Formula, Space group, Case, expt., Functional, Result
AlSiS, R-3m, -, -, r2SCAN+rVV10, shear modulus 27 GPa; Young's modulus 66 GPa
Sr2SnBi2, Immm, (112) surface, -, r2SCAN+rVV10, work function 3.39 eV
orthorhombic LuZrGe4, "Amm2, no. 38", (102) face, -, r²SCAN, surface energy 1.15 J/m2
wolframite-type MgWO4, "P2/c, no. 13", -, "band gap 4.06 eV (wolframite, direct, optical absorption)", HSE, calculated least direct gap 4.94 eV
orthorhombic VCoAs, "Pnma, no. 62", -, -, r²SCAN, "share of the positive part of the expansion at 300 K that modes with a negative Grüneisen parameter cancel, by r2SCAN 0.00 %; mean linear thermal expansion at 300 K in the full quasi-harmonic approximation by r2SCAN 10.3 10⁻⁶/K"
orthorhombic ordered Mg0.25Cd0.5Zn0.25O, "Imma, no. 74", -, -, Boltzmann equation in r2SCAN, "share of the lattice thermal conductivity that is tunnelling between modes at 300 K by the Boltzmann equation in r2SCAN 13.38 %; ratio of the best direction's lattice thermal conductivity to the worst's at 300 K by the Boltzmann equation in r2SCAN 1.11; lattice thermal conductivity in its worst direction at 300 K by the Boltzmann equation in r2SCAN 4.76 W/(m K); mean width of the phonons, as a share of their frequency, at 300 K by the Boltzmann equation in r2SCAN 4.94 %; mean lattice thermal conductivity at 300 K by the Boltzmann equation in r2SCAN 5.01 W/(m K)"
monoclinic MoRu2, "C2/m, no. 12", -, -, r²SCAN, shear modulus 147 GPa; Young's modulus 380 GPa
Er3TlS, Pnma, -, -, "r2SCAN, with independent particles", film's extinction coefficient k at 365 nm 1.69; film's refractive index n at 365 nm 2.03
hexagonal Ba3SrNb2O9, "P6_3/m, no. 176", -, -, "r2SCAN with the gap of HSE06, with independent particles", highest principal long-wave refractive index 1.99; energy of the single oscillator that stands for its dispersion 9.3 eV
tetragonal CuHg2AlTe4, "I-42m, no. 121", "temperature: 300, grain: 20, mass of: Hg, mass: 65.4", -, "Boltzmann equation in r2SCAN, with Hg's mass set to 65.4", "mean lattice thermal conductivity at 300 K by the Boltzmann equation in r2SCAN, with one element's mass changed 2.19 W/(m K); lattice thermal conductivity in its best direction at 300 K by the Boltzmann equation in r2SCAN, with one element's mass changed 2.41 W/(m K); lattice thermal conductivity in its worst direction at 300 K by the Boltzmann equation in r2SCAN, with one element's mass changed 1.74 W/(m K); ratio of the best direction's lattice thermal conductivity to the worst's at 300 K by the Boltzmann equation in r2SCAN, with one element's mass changed 1.38; mean lattice thermal conductivity with one isotope of each element at 300 K by the Boltzmann equation in r2SCAN, with one element's mass changed 2.20 W/(m K); mean width of the phonons, as a share of their frequency, at 300 K by the Boltzmann equation in r2SCAN, with one element's mass changed 3.23 %"
ilmenite-type LiNbO3, -, -, -, optB86b-vdW, magnetic moment 0.00 μB/atom
orthorhombic FeCoSi, "Pnma, no. 62", -, -, r²SCAN, volume 11.0 Å³/atom
Rb2AlF5, P4/mmm, -, -, rev-vdW-DF2, formation energy -3.36 eV/atom
monoclinic Sr2FeUO6, "P2_1/c, no. 14", -, -, r2SCAN+U, magnetic moment 0.60 μB/atom
tetragonal LiYNiF6, "P4_2nm, no. 102", -, -, r2SCAN+U, formation energy -3.40 eV/atom
orthorhombic RbHSeO4, "P2_12_12_1, no. 19", -, -, BSE on r2SCAN, linear dichroism of the O K edge 2.93 Mb; depth of the O K edge's first peak under the conduction band by the Bethe-Salpeter equation 3.7 eV
Y4C2Cl5, Immm, -, -, time-dependent r2SCAN, main peak of electron energy loss by TDDFT 20.2 eV
L21 Co2FeAl, -, -, -, r²SCAN, least plasma energy over polarisations 5.74 eV; ratio of the second-greatest to the greatest of the three principal plasma energies 1; share of sunlight that a flat surface absorbs 42 %; transmittance of daylight through a film 10 nm thick 10 %; plasmonic quality −ε1/ε2 at 633 nm 0.00; reflectance at 633 nm 60 %
rhombohedral Sc3S2, "R-3m, no. 166", -, -, r2SCAN+rVV10, volume 19.4 Å³/atom
tetragonal Ti4VGe3, "I4/mcm, no. 140", (001) face, -, r²SCAN, surface energy 1.84 J/m2
MnCo3Ge2, P-3m1, -, -, "r2SCAN+DMFT at 600 K with a fixed double counting, paramagnetic, with an assumed rate for phonons", resistivity at 600 K by DMFT 127 μΩ cm; Seebeck coefficient at 600 K by DMFT -36.7 μV/K
tetragonal Cd2PI, "I-42d, no. 122", -, -, r²SCAN, formation energy -0.40 eV/atom
AuSiP, R3m, -, -, r2SCAN+rVV10, formation energy -0.21 eV/atom
monoclinic HgTeSe2, "C2/m, no. 12", -, -, phonons at Γ and the response to a field (r2SCAN+rVV10), polar phonon's effective energy 14 meV